| formula | case | method | remark | thermodynamically stable charge state for all Fermi levels in the In0.5Ga0.5As gap [e] |
|---|---|---|---|---|
| an O vacancy near the interface of Al2O3 on As-terminated In0.5Ga0.5As(001) | 4.6 Å into the amorphous Al2O3 from interface 2, the lower As-terminated (001) face of In0.5Ga0.5As against Al2O3, at a site bonded to 3 Al | TASK | one site in one model; shallow levels aren't counted | 0.00 |